| Crystal | Symmetry | System | Functional | Remark | Result |
|---|---|---|---|---|---|
| KNaO | F-43m | at 5 GPa | PBEsol | - | volume per atom 16.2 Å³/atom |
| In₂NP | R3m | - | SevenNet-l3i5 (machine-learned potential) | - | formation enthalpy 0.06 eV/atom |
| AgCuO₆Ta₂ | R32 | - | MACE-MPA-0 (machine-learned potential) | - | bulk elastic modulus 185 GPa |
| HfTi3O8 | C2/m | +4.5% biaxial strain in the (100) plane, other dimensions held | GFN1-xTB (tight binding) | - | calculated lowest direct band-gap energy E_dir 1.355 eV |
| FSbTa | P3m1 | - | r2SCAN+rVV10 | - | calculated band gap E_g 0.00 eV |
| CdGa₄O₈Zn | F4̄3m | -1.2% uniaxial strain along [110] | PBE | - | calculated band gap E_g 2.07 eV |
| Fe₄SeTe₃ | P4mm | -3% uniaxial strain along [100] | PBE+D3(BJ) | - | volume per atom 19.5 Å³/atom |
| Al₅Ru | R3̄c | - | PET-OMat-S (machine-learned potential) | - | elastic modulus C44 36.43 GPa |
| MnO₆Sr₂Ti | P4/mmm | +1.6% biaxial strain in the (001) plane | HSE06 | not the ground state | maximum spin magnetic moment on a single atom 2.925 Bohr magnetons |
| Li₂MoO₆Ti | R3 | on the lattice of Li2SnMoO6 | PBEsol | - | calculated band gap E_g 2.48 eV |
| Eu3Pd4Ag2Sb5 | Pmmn | - | PBE+U | - | volume per atom 24.0 Å³/atom |
| HfSe₆TiZr | - | ultrathin sheet | LDA | doubtful: the gap is so narrow that the bands may be crossed or inverted | calculated lowest direct band-gap energy E_dir 0.547 eV |
| Al₈As₇Sb | Pm | +1.2% uniaxial strain along [010] | PBEsol | - | conduction-band effective mass 0.20 m0 |
| CoMnPt₂ | Pmmm | - | PBEsol | - | formation enthalpy -0.22 eV/atom |
| NbW2MoS8 | Pmm2 | -1% biaxial strain in the (010) plane | PBE | - | density of states within about 0.4 eV of the Fermi energy 0.231 states/eV per atom |
| CdGaInO₄ | Imma | -2.25% biaxial strain in the (100) plane | PBE | - | distance from Cd to its farthest first-shell neighbor 2.191 Å; out-of-plane strain ε_⊥ for the (100) orientation 2.337 % |